Fe2NiPd [P4/mmm] / r2SCAN meta-GGA / nearest neighbours (Fe–Fe) 2.59 Å / nearest neighbours (Ni–Pd) 2.59 Å
PuVCl6 [C2/m] / r2SCAN+U+rVV10 / magnetisation 0.39 T / spin polarisation at Fermi level 100 %
La3ScMg [C2/m] / r2SCAN meta-GGA / elastic constant (C11) 33.0 GPa / elastic constant (C12) 16.2 GPa / elastic constant (C13) 23.9 GPa / elastic constant (C22) 42.9 GPa / elastic constant (C23) 7.1 GPa / elastic constant (C33) 58.7 GPa
C30H41KO6Si [R3m] / r2SCAN+rVV10 / electron density of states mass 16 m_e / effective density of conduction states at 300 K 1.7e+21 per cm³ / distance to the next conduction band 0.00 eV / hole density of states mass 14 m_e / effective density of valence states at 300 K 1.4e+21 per cm³ / distance to the next valence band 1.60 eV
Ni2PdGe2 [Pm] / r2SCAN meta-GGA / volume 13 Å³ per atom
C14H15N3O3 [P-1] / r2SCAN+rVV10 / electron mass (at 10° from [101]) 0.87 m_e / electron mass (at 10° from the normal to the ac plane) 3.6 m_e / electron mass (at 12° from [10−1]) 11 m_e
Zr3Ga5 [Cmcm] / r2SCAN meta-GGA / interband ε2 (0.5 eV) 43 / interband ε2 (0.75 eV) 36 / interband ε2 (1 eV) 32 / interband ε2 (1.25 eV) 28 / interband ε2 (1.5 eV) 24 / interband ε2 (2 eV) 19
Rb3UNp2S6 [C2/m] / r2SCAN+rVV10 / electron mass (along a) 0.28 m_e / electron mass (along b) 0.29 m_e / electron mass (normal to the ab plane) 0.75 m_e
TiP [P63/mmc] / r2SCAN meta-GGA / reflectance (450 nm) 44 % / reflectance (550 nm) 48 % / reflectance (633 nm) 53 % / reflectance (650 nm) 54 %
La8YMg2 [C2/m] / r2SCAN meta-GGA / elastic constant (C44) 18.2 GPa / elastic constant (C55) 8.6 GPa / elastic constant (C66) 21.1 GPa / elastic constant (C15) -6.4 GPa / elastic constant (C25) 9.8 GPa / elastic constant (C35) -0.9 GPa
Bi2CoO3(SO4) [Pbcm] / r2SCAN+U+rVV10 / electron mass (along c) 0.42 m_e / electron mass (along b) 0.87 m_e / electron mass (along a) 9.2 m_e
La2MgAg3Al4 [P-4m2] / r2SCAN meta-GGA / resistivity times mean free path along worst axis 22.0 ×10⁻¹⁶ Ω m²